crystal & space group & case & functional & remark & result \\
\hline
OCl2 & I41/amd & - & HSE06+D3(BJ) & - & volume 23.5 Å³/atom \\
Sc-Y-Al compound Sc$_3$YAl$_8$ & P3m1 & - & GGA-PBEsol & - & phonon-limited resistivity at 300 K 22.6 μΩ cm \\
AlGa$_2$SbO$_7$ & Cm & - & GGA-PBEsol & - & volume 11.9 Å³/atom \\
W$_2$SO$_5$ & P4mm & +1.5% (110) biaxial strain, out-of-plane dimension fixed & GGA-PBEsol & doubtful: it relaxed to a cell whose proportions differ from the given one's by over 8%; without LO-TO splitting & top optical phonon 1025 cm-1 \\
L12 TiPt$_3$ & - & same cell size and shape as HfPt$_3$ & r²SCAN & - & lowest optical phonon at the zone centre (negative if imaginary) 79.81 cm⁻¹ \\
WNi4 & I4/mmm & - & r²SCAN & - & density of states within about 0.2 eV of the Fermi level 1.251 states/eV per atom; spin polarisation near the Fermi level -49.79 %; largest spin moment on one atom 0.817 μB \\
RbK2H2F & I4/mmm & - & GGA-PBEsol & - & static permittivity 7.8 \\
NaGeP & P3m1 & - & GGA-PBEsol & - & static permittivity 16.3 \\